DFT results

Task: estimate the r²SCAN+SOC result for C substituting for N in WMoN2 in P63/mmc (1 in 16) (remark: doubtful: it includes the strain energy of another functional's geometry).
Answer: substitution energy 0.1 eV

Q: What does PET-OMat-S (machine-learned potential) give for S substituting for As (site 3 of 4) in GaAl5As6 in Pmm2 (1 in 24)?
A: The substitution energy is -0.4 eV.

Task: estimate the rev-vdW-DF2 result for Sn substituting for Fe in monoclinic iron(III) oxychloride (FeOCl) in P2/c (1 out of 12).
Answer: substitution energy -0.8 eV

Task: estimate the rVV10 result for Se substituting for Te (next to 3 Sb) in rhombohedral InSbSTe2 in R3m (1 out of 14).
Answer: substitution energy -0.2 eV

Q: What does LDA give for vanadium substituting for Mo in hexagonal MoTaSe4 in P-6m2 (doped at 1 in 4, biaxially strained by -0.75% in the (0001) plane) (remark: doubtful: it includes the strain energy of another functional's geometry)?
A: The substitution energy is 0.2 eV.

Q: What does SevenNet-l3i5+D3(BJ) (machine-learned potential) give for Cl substituting for S (site 1 of 3) in Bi4S3Te3 in Cm (1 in 9)?
A: The substitution energy is -0.4 eV.

Q: What does vdW-DF-cx give for Bi substituting for S in Ga2SeS in P-6m2 (1 in 8) (remark: doubtful: it includes the strain energy of another functional's geometry)?
A: The substitution energy is 2.6 eV.

Q: What does PET-MAD-S 1.6 (machine-learned potential) give for Cu substituting for Cd in chalcopyrite cadmium silicon diarsenide (1 out of 8)?
A: The substitution energy is 0.6 eV.

Task: estimate the PET-OMAD-S (machine-learned potential) result for a substitutional P atom in rhombohedral elemental silicon (Si) in R-3m (doped at 1 in 32, biaxially strained by -2.4% in the (111) plane).
Answer: substitution energy 0.0 eV

Q: What does MACE-MPA-0+D3(BJ) (machine-learned potential) give for Cd substituting for In in CuPt-ordered InGaAs2 in R3m (1 in 7)?
A: The substitution energy is 0.3 eV.

Q: What does optB88-vdW give for Ga substituting for W in NbWS2Te2 in P-6m2 (1 in 4) (remark: doubtful: it includes the strain energy of another functional's geometry)?
A: The substitution energy is 1.1 eV.

Task: estimate the LDA result for Hg substituting for Al (6-fold site) in theta-aluminium oxide in C2/m (1 out of 12) (remark: doubtful: it includes the strain energy of another functional's geometry).
Answer: substitution energy 9.2 eV

Q: What does PBE give for Te substituting for P in zinc blende aluminum monophosphide in F-43m (1 out of 16)?
A: The substitution energy is 1.5 eV.

Q: What does PBE give for N substituting for C in ScTaC2 in R-3m (1 in 14) (remark: doubtful: it includes the strain energy of another functional's geometry)?
A: The substitution energy is -2.2 eV.

Task: estimate the PBE result for Ge substituting for Tl (site 5 of 5) in trigonal Tl5CdLi6 in P3m1 (1 out of 15).
Answer: substitution energy 0.0 eV

Task: estimate the PBE+D3(BJ) result for Zn substituting for Cd in tetragonal CdTeMoO6 in P-42_1m (1 out of 4).
Answer: substitution energy -0.4 eV

Q: What does PBE give for Pb substituting for Y in tetragonal Y2MgS4 in I4_1/amd (1 out of 8) (remark: doubtful: it includes the strain energy of another functional's geometry)?
A: The substitution energy is 5.1 eV.

Task: estimate the LDA result for Te substituting for I in trigonal K3ClI2 in P-3m1 (1 out of 8) (remark: doubtful: it includes the strain energy of another functional's geometry).
Answer: substitution energy 3.1 eV

Task: estimate the vdW-DF result for Br substituting for Se (site 4 of 5) in triclinic ordered ZrSnS1.5Se2.5 in P1 (1 out of 10) (remark: doubtful: it includes the strain energy of another functional's geometry).
Answer: substitution energy -0.6 eV

Task: estimate the rev-vdW-DF2 result for Fe substituting for Mo (next to 3 S and 3 Te) in trigonal ordered MoS0.5Se0.5Te in P3m1 (1 out of 8).
Answer: substitution energy 1.8 eV

Task: estimate the PET-OMAD-S (machine-learned potential) result for Br substituting for Se in trigonal ordered NbS1.5Se0.5 in P3m1 (1 out of 4) (remark: doubtful: it includes the strain energy of another functional's geometry).
Answer: substitution energy -0.5 eV

Task: estimate the r²SCAN result for P substituting for Se in a sheet of WSeTe (1 in 12).
Answer: substitution energy 1.3 eV

Task: estimate the PBE result for Sc substituting for Zr (8-fold site) in tetragonal Zr3GeO8 in I-42m (1 out of 6) (remark: doubtful: it includes the strain energy of another functional's geometry).
Answer: substitution energy 2.6 eV

Task: estimate the PBEsol result for Na substituting for Sr in trigonal GaSrGeH in P3m1 (1 out of 9).
Answer: substitution energy 2.1 eV

Task: estimate the SevenNet-0+D3(BJ) (machine-learned potential) result for S substituting for As (site 3 of 3) in triclinic Al6PAs3Sb2 in P1 (1 out of 6).
Answer: substitution energy -0.8 eV

Q: What does PBE give for Al substituting for Si in rhombohedral magnesium metasilicate (MgSiO3) in R32 (1 out of 8)?
A: The substitution energy is 1.0 eV.

Task: estimate the PBEsol result for Cu substituting for Mn in orthorhombic NiFe2MnB2 in Fmm2 (1 out of 6).
Answer: substitution energy 1.0 eV

Q: What does PET-OMat-S (machine-learned potential) give for P substituting for As in ZrCuSiAs in P4/nmm (1 in 8)?
A: The substitution energy is -0.4 eV.

Task: estimate the PBE result for As substituting for Sn in orthorhombic ordered Sn0.125Ge0.875 in Pmm2 (1 out of 4).
Answer: substitution energy 0.3 eV

Q: What does r²SCAN give for Pb substituting for Al (site 2 of 3) in GaAlP2 in P3m1 (1 in 9)?
A: The substitution energy is 2.8 eV.

Q: What does SevenNet-0 (machine-learned potential) give for Se substituting for Cl in tetragonal Bi2LuO4Cl in P4/mmm (1 out of 4)?
A: The substitution energy is 2.0 eV.

Task: estimate the r²SCAN+rVV10 result for In substituting for Zn (site 5 of 6) in monoclinic ordered Cd0.25Zn0.75O in Cm (1 out of 12).
Answer: substitution energy 0.3 eV